{"formula": "BaTi2SnO6", "sg": "#225", "case": "lattice parameters set to PbTi2SnO6 values", "xc": "GGA-PBE", "electron effective mass m* [m0]": 0.60}
{"formula": "PdNiSi2", "sg": "#11", "xc": "TPSS", "density of electronic states g(E) within roughly 0.2 eV on either side of the Fermi level [states/eV per atom]": 0.351}